First-principles data

Within r²SCAN, orthorhombic PtAuSn8 (C222, #21) (remark: doubtful: it includes the strain energy of another functional's geometry) is found to have a ΔE_f of -0.1 eV per atom. The (11-20) surface of ZrNbC2 (R-3m) (9.6 Å film) was studied in GGA-PBEsol, where its mean density of states in a window of roughly ±0.2 eV centred on E_F equals 0.372 states/eV per atom. the orthorhombic Ga2NP(100) surface (Pmn2_1, #31) (3.5 Å film) was studied in GGA-PBEsol, where its calculated direct band gap equals 2.734 eV. A neutral yttrium vacancy defect in monoclinic Y2AlSi2 (C2/m, #12) (under +1.5% of biaxial strain in the (001) plane, 35-atom cell) was studied in GGA-PBEsol, where its mean density of states in a window of roughly ±0.4 eV centred on E_F equals 0.497 states/eV per atom. The (11-20) surface of BiGaO3 (R3c) (11.0 Å film) was studied in GGA-PBEsol, where its E_vac − E_VBM equals 6.5 eV. Within PBE+D3, the orthorhombic ordered HgS0.2Te0.8(100) surface (Imm2, #44) (9.1 Å film) (remark: doubtful: it includes the strain energy of another functional's geometry) is found to have a surface formation energy of 0.3 J m-2. Within revTPSS, the monoclinic ordered In0.4Ga0.6As0.8Sb0.2(010) surface (Cm, #8) (8.4 Å film) (remark: doubtful: it includes the strain energy of another functional's geometry) is found to have a surface formation energy of 0.5 J m-2. Within WC, a (11-20) slab of rhombohedral BiSb (bismuth antimonide) (R3m, #160) (11.1 Å film) is found to have a CBM depth below vacuum of 4.3 eV.